DFT results

Crystal	Symmetry	System	Method	Result
In2Ga2AsSb3	Pmm2	+1% biaxial strain in the (100) plane	SG4	strain energy per atom 1.581 meV atom⁻¹; avg. in-plane stress (+ = tension) 0.923 GPa
cubic magnesium dioxide	-	(001)-plane biaxial strain: -2%	r²SCAN	strain energy per atom 8.134 meV atom⁻¹; avg. in-plane stress (+ = tension) -6.732 GPa
monoclinic Zn2CdTe3	Cc	(001)-plane biaxial strain: -0.75%	SevenNet-l3i5+D3(BJ) (machine-learned potential)	strain energy per atom 0.921 meV atom⁻¹; avg. in-plane stress (+ = tension) -0.654 GPa
wurtzite cadmium monosulfide	P63mc	uniaxial strain ∥ [1-100]: -2.25%	optB86b-vdW	strain energy per atom 1.854 meV atom⁻¹; tension-positive uniaxial stress -0.932 GPa
orthorhombic bismuth tungsten oxide	Aea2	uniaxial strain ∥ [010]: -0.75%	GGA-PBEsol	strain energy per atom 0.206 meV atom⁻¹; tension-positive uniaxial stress -0.641 GPa
chalcopyrite CuBS2	-	uniaxial strain ∥ [001]: +3%	GGA-PBEsol	strain energy per atom 4.486 meV atom⁻¹; tension-positive uniaxial stress 3.629 GPa
monoclinic Sr3Ba3As2PBr3	Cm	(010)-plane biaxial strain: +2.4%	GGA-PBEsol	strain energy per atom 6.470 meV atom⁻¹; avg. in-plane stress (+ = tension) 1.223 GPa
rhombohedral In4ZnCdO8	R3m	(0001)-plane biaxial strain: -0.8%	MACE-MPA-0 (machine-learned potential)	strain energy per atom 1.319 meV atom⁻¹; avg. in-plane stress (+ = tension) -1.925 GPa